Simulation summary

Formula  Symmetry  System  Functional  Remark  Result
As2 Co1 Fe1 Ta1 Ti1 (101) surface  P21/m, monoclinic  -  DFT (r2SCAN)  -  surface energy 1.85 J/m^2
Ni4OsPt10Zn  P4/mmm  (102) surface  DFT (r2SCAN)  -  surface energy 2.04 J/m^2
As1 Bi7 O12  Pm, monoclinic  -  DFT (r2SCAN)  -  magnetic moment 0.00 μB/atom
Ag2 Mg1 S1 Se3 Si1 (001) surface  Cm, monoclinic  -  DFT (r2SCAN)  may be polar  surface energy 1.02 J/m^2
H1 Mo1 Na3 O5  Pnma, orthorhombic  -  hybrid DFT (HSE06)  -  calculated smallest direct band-gap energy Eg,dir 5.04 eV; calculated band gap including spin-orbit coupling 5.00 eV; mass density 2.89 g/cc; energy above the convex hull of competing phases 16 meV atom⁻¹
magnesium beryllium telluride (MgBeTe2)  I-42d, tetragonal  -  DFT (r2SCAN)  -  volume 27.7 Å³ per atom
potassium barium aluminum oxide (KBa2AlO4)  P213, cubic  -  DFT (r2SCAN)  -  magnetic moment 0.00 μB/atom
NiAuIn3 intermetallic  P3m1, trigonal  -  r2SCAN+rVV10  -  incompressibility 100 GPa
Cl1 La2 Mg1 O5 Y1  P21/c, monoclinic  -  r2SCAN+rVV10  -  incompressibility 96 GPa
Au12 C21 Si2 Ti28  P-3, trigonal  -  DFT (r2SCAN)  -  ΔEf -0.81 eV atom⁻¹
Bi4Te3Se3  R3m  -  HSE06 with spin-orbit coupling  -  HSE06 direct–fundamental gap difference including SOC 0.00 eV; spin–orbit lowering of the HSE06 gap Eg 0.47 eV
B3S3Cl3  P63/m  (11-20) surface  r2SCAN+rVV10  -  surface energy 0.11 J/m^2
Cu2 Li2 Se1 Si1 Te3  Pnma, orthorhombic  H_i  r2SCAN, against HSE06's band edges  -  donor CTL below the CB minimum 1.01 eV; energy of the defect's acceptor level (E_VBM = 0) 0.53 eV; distance of the deepest charge transition level from the closer band edge 0.53 eV; formation energy of H_i⁺ at the VBM 1.15 eV
Ta3Ir4Al2Sb3  Fmm2  -  DD-RSH-CAM with spin-orbit coupling  -  calculated electronic band gap 0.98 eV
S4O11  P1  -  derived from HSE06, and from the study of self-trapping (r2SCAN+rVV10, with the carrier's self-interaction removed), with any spin-orbit correction  -  calculated conduction band minimum relative to the small hole polaron level, with any spin-orbit correction to Eg 1.58 eV
Be4ZrN4  P4/nbm  -  HSE06 with spin-orbit coupling where it matters, at 300 K  -  HSE06 hole DOS mass 1.93 m0